Q: What does DFT-HSE06 give for tetragonal NbHf₂Sb (P4/mmm)?
A: The DOS near E_F (about ±0.2 eV) is 0.486 states/eV per atom and the average v_F is 5.211 10⁵ m/s.